Crystal  Space group  System  Functional  min. optical phonon freq. at Γ (imag. as negative) [cm⁻¹]
Mo1 N2 Nb1  P-6m2  at 10 GPa  PBE  189.6